Calculated properties

r²SCAN + spin-orbit coupling predicts that holes in strontium lutetium oxide (Pnma, orthorhombic) has a highest power factor over relaxation time (300 K) of 7.0 ×10¹⁰ W/(m K² s), a highest power factor over relaxation time (600 K) of 13 ×10¹⁰ W/(m K² s) and a highest power factor over relaxation time (900 K) of 17 ×10¹⁰ W/(m K² s).
DFT (r2SCAN) gives Nd2Cu(SO4)2(TeO3)2 (P-1, triclinic) a rms displacement along one axis at 0 K (Nd) of 0.033 Å, a rms displacement along one axis at 0 K (Cu) of 0.042 Å, a rms displacement along one axis at 0 K (Te) of 0.035 Å, a rms displacement along one axis at 0 K (S) of 0.043 Å and a rms displacement along one axis at 0 K (O) of 0.062 Å.
HSE06 + spin-orbit coupling predicts that CB electrons in Y6UO12 (R-3, rhombohedral) (remark: The electrons are so heavy that they may hop rather than move in bands, which the calculation assumes) has a Seebeck coefficient at 600 K (doping 1e+18 per cm³) of -760 μV/K, a Seebeck coefficient at 600 K (doping 1e+19 per cm³) of -562 μV/K, a Seebeck coefficient at 600 K (doping 1e+20 per cm³) of -362 μV/K and a Seebeck coefficient at 600 K (doping 1e+21 per cm³) of -153 μV/K.
r²SCAN+rVV10 gives Nb2Te3 (C2/m, monoclinic) (temp. 600 K) a cubic forces at classical thermal displacements percent of harmonic of 23, a four phonon percent of heat carrying phonons scattering of 9 and a tunnelling percent of conductivity of 13.
DFT (r2SCAN) predicts that strontium metatantalate (C2/m, monoclinic) (temp. 600 K) has a frequency below which heat is carried in 100 nm grains (50%) of 76 cm-1 and a frequency below which heat is carried in 100 nm grains (90%) of 464 cm-1.
hybrid DFT (HSE06) predicts that Cs2Sn(IO3)6 (R-3, rhombohedral) has an electronic permittivity of 3.43, a refractive index of 1.85, a birefringence of 0.027, a reflectance below the gap of 0.089 and an electronic polarisability of 50.5 Å³ per formula unit.
HSE06 + spin-orbit coupling gives CB electrons in CASN (P21, monoclinic) a highest power factor over relaxation time (300 K) of 5.3 ×10¹⁰ W/(m K² s), a highest power factor over relaxation time (600 K) of 14 ×10¹⁰ W/(m K² s) and a highest power factor over relaxation time (900 K) of 32 ×10¹⁰ W/(m K² s).
DFT (r2SCAN) gives yttrium mononitride (P63/mmc, hexagonal) (temp. 600 K) a median speed (heat carriers along the worst direction) of 2.7 km/s and a median lifetime (heat carriers along the worst direction) of 14 ps.